Calculated properties

double perovskite Sr2YbSbO6 / DFT (r2SCAN) / volume per atom: 14 Å3/atom
C13H10O3 (space group P-1) / DFT (r2SCAN) / non-SOC r2SCAN band gap: 3.07 eV
LiCaAlF6 (space group P-31c) / DFT (r2SCAN) / effective mass of electrons: 0.60 m_0
Na2NiOsO6 (space group P21/c), recoil-free γ-ray resonance absorption by osmium-189 / DFT (r2SCAN) / δ(Os) relative to the ¹⁸⁹Ir source: -2.50 mm/s
Ag5Ga2 (space group C2/c) / DFT (r2SCAN) / ε2^inter(3 eV): 6.4 / ε2^inter(5 eV): 3.8
Ba2Y(BO3)2Cl (space group P21/m) / DFT (r2SCAN) / heat of formation: -3.2 eV atom⁻¹
AgZnF5 (space group P-1) / DFT (r2SCAN) / theoretical VBM–CBM gap: 0.3 eV
Hf2CoCu (space group Fm-3m) / DFT (r2SCAN) / DOS at EF with SOC: 0.57 per eV per atom / atomization energy per atom with SOC: 5.39 eV atom⁻¹
BaCu2Ge3O9·H2O (space group Cmcm) / r²SCAN shifted to the HSE06 gap / zero-frequency electronic refractive index: 1.81 / high-frequency dielectric constant ε∞: 3.29 / real refractive index (589 nm): 1.84 / static electronic birefringence: 0.048 / Δn at 589 nm: 0.058 / Abbe coefficient: 33
K2NbI2Br4 (space group C2/m) / r²SCAN+rVV10 / electron effective mass mn* (density of states): 4.4 m_0 / Nc at 300 K: 2.3e+20 per cm³ / energy separation to the next conduction band of the same spin: 0.00 eV / effective mass of a hole (m*h): 14 m_0 / hole DOS mass mdh: 12 m_0 / effective density of states for holes at T = 300 K: 1e+21 per cm³
LiMnBr4 (space group P-1) / r²SCAN+U+rVV10 / volume per atom: 25 Å3/atom
gadolinium oxide (space group R-3c) / DFT (r2SCAN) / avg. Bader charge (Gd): 2.12 e / avg. Bader charge (O): -1.41 e